Calculated properties

compound & space group & system & method & remark & result \\
\hline
In7GaSe6S2 & Pm & neutral In vacancy (site 4 of 7), 32-atom cell, from the pure elements & rVV10 & - & defect formation enthalpy ΔH_f 2.28 eV \\
monoclinic MgMnBi₂S₄Cl₂(010) surface & C2/m & t_film = 5.7 Å & PBEsol+DMFT & not the ground state & maximum long-time d-shell magnetic moment in the paramagnetic phase 4.788 Bohr magnetons; max. instantaneous d moment 4.809 Bohr magnetons \\
monoclinic Li₄Ca₂MgSi₂N₆ & C2/m & As_N (7-fold site), dopant: As, 5.56% & optB88-vdW & - & calculated largest eigenvalue gap in the neighborhood of the Fermi level 2.852 eV; calculated electronic gap between occupied and empty levels 2.852 eV \\
tetragonal InSn & I4₁/amd & - & DFT (LDA) & doubtful & electronic density of states near the Fermi level (within about 0.2 eV) 0.481 states/eV per atom \\